First-principles data

We ran HSE06 on a missing oxygen atom (v<sub>O</sub>) in α-quartz silica (charge +1, spin 1/2, about C1 symmetry, nucleus: Si with 4 O at 1.58 to 1.82 Å, part of the defect, 4.45 Å from the atom with the most spin) (remark: this charge is never the stable one) and found that its net spin on the atom (in its Voronoi cell) is 0.001 electrons.

When h-BN-like bulk AlN (layers kept flat) with 6.25% of the cations replaced by Zn and 2.08% of the N atoms removed for charge compensation (stress-free, one quasi-random Al45Zn3N47 cell) is calculated with HSE06 on r2SCAN+rVV10 geometries (remark: this method missed its lab check), the calculated band gap (counting any defect levels) is 2.18 eV.

We ran r2SCAN with half a core hole on a hydroxyl's O at interstitial H (charge +1) in amorphous InGaZnO4 of low density (5.53 g/cm³) (remark: such values missed their lab check; a learned potential made the glass; some sites aren't minima in HSE06; some sites include a lasting rearrangement of the glass) and found that its centroid of the O K-edge absorption (over 528 to 548 eV, with 1 eV broadening, calibrated to ZnO's measured peak, highest of 16 sites) is 540.59 eV, its scatter (1σ) of the centroid of the O K-edge absorption (over 16 sites) is 0.21 eV, its shift of the onset of the O K-edge absorption (relative to the same atom without the defect, mean over 16 sites) is 1.85 eV, its shift of the onset of the O K-edge absorption (relative to the same atom without the defect, lowest of 16 sites) is 1.25 eV, its shift of the onset of the O K-edge absorption (relative to the same atom without the defect, highest of 16 sites) is 2.42 eV and its scatter (1σ) of the shift of the onset of the O K-edge absorption (over 16 sites) is 0.30 eV.

We ran non-spin-polarized r2SCAN+rVV10//rev-vdW-DF2 in VASP on the reaction CH<sub>2</sub>CHCHCH<sub>2</sub>O* + O* → CH<sub>2</sub>CHCHCHO* + OH* on the Rh(211) surface (remark: the same calculation in rev-vdW-DF2 missed its lab check; these minima needn't be the lowest) and found that its forward barrier from the local minimum just before the transition state is 0.813 eV and its reverse barrier from the local minimum just after the transition state is 1.118 eV.